According to DFT (LDA), Sn at the Al position (site 2 of 2) in In₃AlN₄ [#156] (25% Sn doping) (remark: doubtful) has a total spin moment per cell of 0.000 μB and a largest local magnetic moment (spin contribution) of 0.000 μB.